First-principles data

Q: What does DFT-HSE06 give for interstitial C in beta-Si3N4 (space group P63/m) (charge +3, spin 1/2, about Cs symmetry, nucleus: Si with 4 N at 1.70 to 1.87 Å, 2.35 Å from the atom with the most spin, mean of 2 alike) (remark: the isotropic part lacks core polarization)?
A: The isotropic hyperfine constant a(²⁹Si) is -28.8 MHz and the ²⁹Si anisotropic HFCC A_aniso (A∥ = A_iso + 2A_aniso) is -0.80 MHz.

Q: What does PBEsol on r2SCAN+rVV10 geometries give for an m-HfO₂ (001) slab in vacuum (P21/c, 6 cation layers) (2×1 cell, bare, doped with 1 Si for Hf per 53 Å² cell, dopants in the outermost cation layer) (remark: the same calculation in r2SCAN+rVV10 missed its lab check; includes a lasting rearrangement of the host)?
A: The segregation energy, E(Si at this site) − E(Si at slab center) is -1.922 eV per Si.

Q: What does r2SCAN-D4//PBE0-D3(BJ) give for gaseous Cr(dmap)3 (dmap: 1-dimethylamino-2-propoxo)?
A: The relative energy of the broken-symmetry doublet (quartet = 0) is 81.6 kJ mol⁻¹.

Q: What does transition-state theory on rev-vdW-DF2//r2SCAN+rVV10 give for the reaction HfCp2Cl2 → C10H9Cl2Hf* + H* (by C-H scission; HfCp2Cl2 = dichlorobis(cyclopentadienyl)hafnium) at a full inhibitor layer of acetic acid (bound by AcOH → C2H3O2* + ½ H2; 7.4 per nm²), less one molecule per cell, on clean W(110) (at a gas pressure of 10 Pa, in a 1.48 nm² simulation cell) (remark: not checked against measurements; from a constrained structure, not a true saddle; its electronic state is in doubt; with estimated vibrations)?
A: The log10 of the rate constant from the adsorbed state in s⁻¹ at 250 °C is -29.8.

Q: What does scalar-relativistic r2SCAN give for an isolated system of one neutral nitrogen atom and one neutral gold atom (most stable electronic state found, E = 0 for the dissociated atoms) (remark: not checked against measurements)?
A: The interaction energy at a separation of 0.5 Å is 856.9 eV, the interaction energy at a separation of 0.6 Å is 471.6 eV, the interaction energy at a separation of 0.7 Å is 264.4 eV, the interaction energy at a separation of 0.8 Å is 151.9 eV, the interaction energy at a separation of 0.9 Å is 89.06 eV and the interaction energy at a separation of 1 Å is 52.44 eV.

Task: estimate the r2SCAN-D4/SMD//B3LYP-D4 result for the aqueous cleavage of the Si-C bond of Si(OH)3-C≡CH (a cluster model of a low-k film, as made or after a plasma) by HF (plus 3 explicit H2O, etchant conc. 1 M, proceeding associatively) (remark: this method missed its lab check; the change with temperature is unreliable).
Answer: common logarithm of the transition-state theory (TST) rate per bond per second in 1 molar etchant at 80 °C 0.2

Q: What does r2SCAN ΔSCF on r2SCAN+rVV10 geometries give for a C atom (bonded to H and 2 C, and to 2 Ir of the surface) of intact adsorbed (1,3-cyclohexadiene)(methylcyclopentadienyl)iridium on clean Ir(111) (adsorption density 0.98 nm⁻²) (remark: its lab check passed, but had no case like this; partly dissociated, with a bond stretched by over 18%)?
A: The C 1s binding energy (referenced to the Fermi level, calibrated to one measured line) is 284.74 eV.

Task: estimate the DFT-r2SCAN result for wurtzite Al0.67Sc0.33N with Lu on 2.08% of the cation sites (stress-free, one quasi-random Al31Sc16LuN48 cell, uniform polarization reversal through the layered hexagonal structure) (remark: not checked against measurements).
Answer: barrier height for polarization switching 89.3 meV per formula unit, end-point energy difference of the switching path (final minus initial) at fixed dopant arrangement 2.6 meV per formula unit and half the switched polarization along c 109.7 μC/cm2